Compound & Space group & Theory & Remark & Formation energy [eV per atom] \\
\hline
Sc$_{4}$C$_{2}$Ge & R3m & MACE-MPA-0 (machine-learned potential) & doubtful: it includes the strain energy of another functional's geometry & -0.28 \\
In4AlBPAs5 & Cm & PET-MAD-S 1.6 (machine-learned potential) & - & -0.24 \\
Hf2ZrNb2N5 & Immm & PBE & - & -1.50 \\
ordered TlI$_{0.5}$Br$_{0.5}$ & P4/mmm & LDA & - & -0.85 \\
InAl$_{2}$Sb$_{3}$ & Imm2 & PBE+D3 & doubtful: it includes the strain energy of another functional's geometry & -0.14 \\
Ru$_{3}$PtNi$_{3}$Ge$_{4}$ & P3m1 & PBEsol & - & -0.19 \\
AlTaO4 & Cmmm & MACE-MPA-0 (machine-learned potential) & - & -3.06 \\
SnPbS$_{2}$ & R-3m & PBE & doubtful: it includes the strain energy of another functional's geometry & -0.46 \\
ThCr2Si2-type Ni$_{2}$KSe$_{2}$ & - & SevenNet-l3i5 (machine-learned potential) & - & -0.54 \\
Ti$_{3}$Se$_{4}$Te$_{2}$ & P-3m1 & LDA & doubtful: it includes the strain energy of another functional's geometry & -0.99 \\
GeHfCSn & R3m & PBEsol & doubtful: it includes the strain energy of another functional's geometry & 0.22 \\
TaSnPt2Te8 & P2/m & PET-MAD-S 1.6 (machine-learned potential) & - & -0.32 \\
RuMo2Si6 & P-3m1 & PBEsol & - & -0.17 \\
HfPtSe$_{4}$ & P2/m & LDA & doubtful: it includes the strain energy of another functional's geometry & -0.77 \\
GeGa$_{2}$S$_{4}$ & R-3m & LDA & - & -0.62 \\
Sc$_{3}$YGaN$_{5}$ & Cm & PBEsol & - & -1.60 \\